Task: estimate the r2SCAN+rVV10 result for orthorhombic rubidium potassium aluminum fluoride RbKAl2F8 (space group Cmmm).
Answer: electron effective mass 0.51 mₑ